DFT results

Task: estimate the r2SCAN meta-GGA result for La<sub>2</sub>AcPo<sub>3</sub> (space group P-3m1).
Answer: calculated density 8.27 g cm⁻³, E<sub>hull</sub> (compound itself excluded from the hull) 0 meV atom⁻¹, energy of cohesion 4.45 eV/atom and total DOS at the Fermi energy 0.76 per eV per atom

Task: estimate the r2SCAN meta-GGA result for ThCr2Si2-type TlCo<sub>2</sub>S<sub>2</sub>.
Answer: formation energy per atom -0.4 eV/atom

Q: What does r2SCAN meta-GGA give for ScPSe<sub>4</sub> (space group C2/m)?
A: The calculated Kane energy at the minimum direct band gap is 0.00 eV.

Task: estimate the r2SCAN, with independent particles result for ScIr<sub>3</sub>B<sub>4</sub> (space group P6<sub>3</sub>/m).
Answer: k (film, λ = 193 nm) 2.13, n<sub>film</sub>(193 nm) 2.07 and thickness giving an optical density (OD) of 3 at a wavelength of 193 nm 49 nm

Q: What does r2SCAN meta-GGA give for Ti<sub>3</sub>Ir<sub>2</sub>PtBe<sub>6</sub> (space group Immm)?
A: The elastic shear modulus is 92 GPa and the tensile modulus is 238 GPa.

Task: estimate the r2SCAN meta-GGA result for Ti<sub>2</sub>InB<sub>2</sub> (space group P-6m2).
Answer: formation energy per atom -0.8 eV/atom

Q: What does r2SCAN+U give for ordered W<sub>0.5</sub>Mo<sub>0.5</sub>O<sub>2</sub> (space group P-6m2)?
A: The formation energy per atom is -1.8 eV/atom.

Task: estimate the r2SCANh result for Ge2Si (space group P43212).
Answer: net magnetization 0.0 μB/atom

Q: What does r2SCAN meta-GGA give for Sb<sub>2</sub>O(SO<sub>4</sub>)<sub>2</sub> (space group P4<sub>1</sub>2<sub>1</sub>2)?
A: The formation energy per atom is -1.4 eV/atom.

Q: What does r2SCAN meta-GGA give for Al<sub>2</sub>Ti<sub>2</sub>GeO<sub>9</sub> (space group C2/c)?
A: The calculated density is 4.54 g cm⁻³, the E<sub>hull</sub> (compound itself excluded from the hull) is 40 meV atom⁻¹ and the energy of cohesion is 6.23 eV/atom.

Task: estimate the r2SCAN meta-GGA result for ScTiAu4 (space group P4/mmm).
Answer: formation energy per atom -0.7 eV/atom

Task: estimate the phonons at Γ and the response to a field (r2SCAN+rVV10) result for Mg3BiSb5 (space group I212121) (temperature: 900, bands: hse06, carriers: electrons, doping: 19).
Answer: total (electronic + ionic) dielectric constant passed to AMSET 19.3 and effective polar-mode energy E<sub>po</sub> 17 meV